{"formula": "reaction Al(dmap)I2* → AlI2* + dmap* on Al-terminated NiAl(100)", "case": "dmap: 1-dimethylamino-2-propoxide", "xc": "optB88-vdW//rev-vdW-DF2", "remark": "this method puts whole depositions too far uphill; an adsorbate has partly split", "ΔE_r (each adsorbed species calculated separately) [eV]": 0.09}
{"formula": "Ru(10-10) with 1.1 Br/nm² on the terrace", "case": "etch step *RuBr + *Br → RuBr2(g) (the Ru is an adatom, and takes Br from the terrace), 0.92 nm² cell", "xc": "rev-vdW-DF2//r²SCAN+rVV10", "remark": "not checked against measurements; its electronic state is in doubt; r2SCAN+rVV10's magnetism here may be an artefact; the open-shell product is less sure", "energy of reaction with the products at infinite separation [eV]": 6.71}
{"formula": "a-SiO2 with 4.1 OH/nm²", "case": "etch step (*O)SiF3 + HF(g) + NH3(g) → *OH + NH3(g) + SiF4(g) (HF breaking the last Si-O back bond, with NH3 as the proton's relay; once the site has reacted with 2 HF), at a site where one Si atom starts bonded to F at 1.57, F at 1.57, F at 1.57, O at 1.59 Å, 1.45 nm² cell", "xc": "rev-vdW-DF2//r²SCAN+rVV10", "remark": "not checked against measurements; a structure isn't fully relaxed; one patch of a glass that a learned potential made; one site of one small amorphous model; the surface is metastable, as it has a lower form", "ΔE_rxn (separated reactants → separated products) [eV]": -0.07, "energy of the separated products relative to the separated reactants, at the most favourable site found [eV]": -0.11, "reaction energy with products still adsorbed, relative to the separated reactants [eV]": -0.89}
{"formula": "reaction hfac* + O* → CF3C(O)CC(CF3)O* + OH* on Ir(100)", "case": "hfac: hexafluoroacetylacetonate", "xc": "rev-vdW-DF2", "remark": "not checked against measurements", "ΔE_r (each adsorbed species calculated separately) [eV]": -0.19}
{"formula": "surface reaction N2H4* → NH2NH* + H* on the (111) face of rhodium at an initial methylcyclopentadienyl (MeCp) coverage of 1.9 nm⁻²", "case": "1.57 nm² cell", "xc": "rev-vdW-DF2", "remark": "not checked against measurements", "ΔE_r (each adsorbed species calculated separately) [eV]": -0.41}
{"formula": "reaction Al(CH3)(Cp)* → Al(Cp)* + CH3* on Al-terminated D023-ZrAl3(110)", "xc": "optB88-vdW//rev-vdW-DF2", "remark": "this method puts whole depositions too far uphill", "ΔE_r (each adsorbed species calculated separately) [eV]": -0.05}
{"formula": "reaction SiI2OC(CH3)(CHC(CH3)(O))* ⟶ acac* + SiI2* on a NiSi(010) slab terminated by Ni and Si (cell axes ordered b < a < c)", "case": "acac: acetylacetonate", "xc": "optB88-vdW//rev-vdW-DF2", "remark": "not checked against measurements", "ΔE_r (each adsorbed species calculated separately) [eV]": -0.73}
{"formula": "F transfer from adsorbed SiF2N(CH3)2 to the Mo/Si-terminated tetragonal MoSi2(110) surface to give SiFN(CH3)2* and F*", "xc": "RPBE//rev-vdW-DF2", "remark": "not checked against measurements", "ΔE_r (each adsorbed species calculated separately) [eV]": 0.62}
{"formula": "reaction Al(C2H5)(EtCp)* → Al(EtCp)* + C2H5* on Al/Ru-terminated RuAl(110)", "xc": "optB88-vdW//rev-vdW-DF2", "remark": "this method puts whole depositions too far uphill; an adsorbate's ring lies on the surface, and has nearly left its metal", "ΔE_r (each adsorbed species calculated separately) [eV]": 0.04}